Calculated properties

Rb-Au-Ga compound RbAu3Ga2 in Pnma, No. 62; r2SCAN; shear modulus 21.9 GPa; Young's modulus 59.2 GPa; Poisson ratio 0.35; density 10.2 g/cm³; hydrostatic bulk modulus 67.1 GPa; universal anisotropy index 0.12
La-Cu-In compound La6CuIn2 in P-62m, No. 189; r2SCAN; shear modulus 16.9 GPa; Young's modulus 43.8 GPa; Poisson ratio 0.30; density 6.49 g/cm³; hydrostatic bulk modulus 35.4 GPa; universal anisotropy index 0.25
double perovskite Ca2FeTaO6; r²SCAN+U; shear modulus 95.0 GPa; Young's modulus 242 GPa; Poisson ratio 0.27; density 5.86 g/cm³; hydrostatic bulk modulus 177 GPa; universal anisotropy index 0.04
FeHfSbO6 in P4_2nm, No. 102; r²SCAN+U; shear modulus 103 GPa; Young's modulus 266 GPa; Poisson ratio 0.29; density 7.18 g/cm³; hydrostatic bulk modulus 208 GPa; universal anisotropy index 1.3
SiSe in C2, No. 5; r²SCAN+rVV10; shear modulus 10.4 GPa; Young's modulus 27.3 GPa; Poisson ratio 0.32; density 3.39 g/cm³; hydrostatic bulk modulus 18.7 GPa; universal anisotropy index 12
TmCo2Ge2 in I4/mmm; r2SCAN; shear modulus 81.6 GPa; Young's modulus 199 GPa; Poisson ratio 0.22; density 9.38 g/cm³; hydrostatic bulk modulus 117 GPa; universal anisotropy index 0.09
In-Bi compound In4Bi5 in C2/m, No. 12; r²SCAN+rVV10; shear modulus 13.1 GPa; Young's modulus 36.0 GPa; Poisson ratio 0.37; density 9.01 g/cm³; hydrostatic bulk modulus 46.9 GPa; universal anisotropy index 12
Mg-Ru-Rh compound MgRuRh6 in P4/mmm, No. 123; r2SCAN; shear modulus 135 GPa; Young's modulus 340 GPa; Poisson ratio 0.26; density 11.1 g/cm³; hydrostatic bulk modulus 237 GPa; universal anisotropy index 0.31
Mg-Ag-Au compound Mg4Ag2Au3 in C2/m, No. 12; r2SCAN; shear modulus 21.0 GPa; Young's modulus 58.3 GPa; Poisson ratio 0.39; density 9.49 g/cm³; hydrostatic bulk modulus 87.2 GPa; universal anisotropy index 24
RbY(SeO3)2 in Pnma, No. 62; r2SCAN; shear modulus 16.6 GPa; Young's modulus 41.8 GPa; Poisson ratio 0.26; density 4.04 g/cm³; hydrostatic bulk modulus 23.0 GPa; universal anisotropy index 2.8
La3Ga4Si2 in C2/m; r2SCAN; shear modulus 63.0 GPa; Young's modulus 150 GPa; Poisson ratio 0.19; density 6.06 g/cm³; hydrostatic bulk modulus 79.5 GPa; universal anisotropy index 0.20
Ca-Sc-Ga compound CaSc2Ga3 in P4/mmm, No. 123; r2SCAN; shear modulus 32.9 GPa; Young's modulus 84.4 GPa; Poisson ratio 0.28; density 4.62 g/cm³; hydrostatic bulk modulus 64.7 GPa; universal anisotropy index 3.4
Bi2B8O15 in P-1, No. 2; r2SCAN; shear modulus 22.8 GPa; Young's modulus 55.0 GPa; Poisson ratio 0.20; density 4.11 g/cm³; hydrostatic bulk modulus 16.0 GPa; universal anisotropy index 14
SrSbF7 in P-1, No. 2; r2SCAN; shear modulus 13.8 GPa; Young's modulus 36.7 GPa; Poisson ratio 0.33; density 4.24 g/cm³; hydrostatic bulk modulus 33.3 GPa; universal anisotropy index 3.3
LaTaO4 in C2/c; r2SCAN; shear modulus 59.8 GPa; Young's modulus 157 GPa; Poisson ratio 0.31; density 7.69 g/cm³; hydrostatic bulk modulus 133 GPa; universal anisotropy index 0.47
CsLaCdTe3 (cesium lanthanum cadmium telluride) in Cmcm, No. 63; r²SCAN+rVV10; shear modulus 11.7 GPa; Young's modulus 29.3 GPa; Poisson ratio 0.25; density 5.40 g/cm³; hydrostatic bulk modulus 18.4 GPa; universal anisotropy index 1.8 [experimental value: density = 5.404 g/cm³ (orthorhombic, calculated from X-ray cell)]
YNi2Al2 in I4/mmm; r2SCAN; shear modulus 39.8 GPa; Young's modulus 107 GPa; Poisson ratio 0.35; density 5.36 g/cm³; hydrostatic bulk modulus 118 GPa; universal anisotropy index 0.71
quadruple perovskite CaCu3Fe4O12 in Im-3, No. 204; r²SCAN+U; shear modulus 95.8 GPa; Young's modulus 248 GPa; Poisson ratio 0.29; density 5.42 g/cm³; hydrostatic bulk modulus 200 GPa; universal anisotropy index 0.01
Ca2RuF8 (calcium ruthenium fluoride) in C2/m, No. 12; r2SCAN; shear modulus 27.9 GPa; Young's modulus 74.3 GPa; Poisson ratio 0.33; density 3.73 g/cm³; hydrostatic bulk modulus 72.7 GPa; universal anisotropy index 4.7
Ni-Rh-Ir compound Ni6RhIr in P-6m2, No. 187; r2SCAN; shear modulus 73.6 GPa; Young's modulus 200 GPa; Poisson ratio 0.36; density 11.6 g/cm³; hydrostatic bulk modulus 238 GPa; universal anisotropy index 0.63
ZrRhIn in P-62m; r2SCAN; shear modulus 28.7 GPa; Young's modulus 80.3 GPa; Poisson ratio 0.40; density 9.09 g/cm³; hydrostatic bulk modulus 120 GPa; universal anisotropy index 6.7
Th-Pb compound Th5Pb4 in P6_3/mcm, No. 193; r2SCAN; shear modulus 41.7 GPa; Young's modulus 106 GPa; Poisson ratio 0.27; density 11.9 g/cm³; hydrostatic bulk modulus 76.1 GPa; universal anisotropy index 0.13
Zr-Ni-Al compound Zr5Ni2Al in I4/mmm, No. 139; r2SCAN; shear modulus 44.3 GPa; Young's modulus 118 GPa; Poisson ratio 0.33; density 6.69 g/cm³; hydrostatic bulk modulus 113 GPa; universal anisotropy index 0.13
Zr-Pd-Pt-In compound ZrPdPtIn in F-43m, No. 216; r2SCAN; shear modulus 32.1 GPa; Young's modulus 90.3 GPa; Poisson ratio 0.41; density 11.8 g/cm³; hydrostatic bulk modulus 165 GPa; universal anisotropy index 2.9
Ni9Zn2Sb (nickel zinc antimonide) in P4/mmm, No. 123; r2SCAN; shear modulus 80.9 GPa; Young's modulus 213 GPa; Poisson ratio 0.31; density 9.36 g/cm³; hydrostatic bulk modulus 190 GPa; universal anisotropy index 1.1
Li-Ag-Pb compound Li2AgPb in F-43m, No. 216; r2SCAN; shear modulus 18.4 GPa; Young's modulus 48.7 GPa; Poisson ratio 0.32; density 7.30 g/cm³; hydrostatic bulk modulus 45.0 GPa; universal anisotropy index 5.2
CoMnSeO6 in C2/c, No. 15; r²SCAN+U; shear modulus 86.1 GPa; Young's modulus 223 GPa; Poisson ratio 0.29; density 5.59 g/cm³; hydrostatic bulk modulus 170 GPa; universal anisotropy index 1.4
Ti9O2N4 in P-3c1, No. 165; r2SCAN; shear modulus 139 GPa; Young's modulus 347 GPa; Poisson ratio 0.25; density 5.17 g/cm³; hydrostatic bulk modulus 231 GPa; universal anisotropy index 0.03
FeCoAs (iron cobalt arsenide) in P-62m, No. 189; r2SCAN; shear modulus 74.1 GPa; Young's modulus 193 GPa; Poisson ratio 0.30; density 8.43 g/cm³; hydrostatic bulk modulus 161 GPa; universal anisotropy index 0.00
La3Ru2Zn4 in C2/m; r2SCAN; shear modulus 19.4 GPa; Young's modulus 52.9 GPa; Poisson ratio 0.36; density 7.35 g/cm³; hydrostatic bulk modulus 61.5 GPa; universal anisotropy index 0.75
Sr2PdH4 (strontium palladium hydride) in Pnma, No. 62; r2SCAN; shear modulus 29.5 GPa; Young's modulus 73.7 GPa; Poisson ratio 0.25; density 4.68 g/cm³; hydrostatic bulk modulus 48.9 GPa; universal anisotropy index 0.05
Y3ScSb2 (yttrium scandium antimonide) in Immm, No. 71; r²SCAN+rVV10; shear modulus 39.9 GPa; Young's modulus 99.7 GPa; Poisson ratio 0.25; density 5.73 g/cm³; hydrostatic bulk modulus 66.0 GPa; universal anisotropy index 0.42